{"formula": "MgNiSnO4", "sg": "Imma", "xc": "hybrid DFT (HSE06)", "calculated band gap Eg [eV]": 3.16}
{"formula": "NaCoF6", "sg": "R-3m", "xc": "hybrid DFT (HSE06)", "calculated band gap Eg [eV]": 2.73}
{"formula": "Ca2Ta2O7", "sg": "Cmcm", "xc": "DFT (r2SCAN)", "calculated band gap Eg [eV]": 3.42}
{"formula": "Ca2Pd5Zn12", "sg": "R-3m", "xc": "DFT (r2SCAN)", "calculated band gap Eg [eV]": 0.00}
{"formula": "LiAl(CN2)2", "sg": "Pbcn", "xc": "hybrid DFT (HSE06)", "calculated band gap Eg [eV]": 4.83}
{"formula": "SrZnOS", "sg": "P6_3mc", "xc": "hybrid DFT (HSE06)", "calculated band gap Eg [eV]": 3.82}
{"formula": "La6C2NSe3", "sg": "C2/m", "xc": "DFT (r2SCAN)", "calculated band gap Eg [eV]": 0.00}
{"formula": "Hg2W2O7", "sg": "P2/c", "xc": "DFT (r2SCAN)", "calculated band gap Eg [eV]": 2.50}